| crystal | space group | system | theory | density of states within about 0.4 eV of the Fermi energy [states/eV per atom] |
|---|---|---|---|---|
| Ti2HfN3 | P-1 | neutral H interstitial (H_i), 24-atom cell | r2SCAN | 0.384 |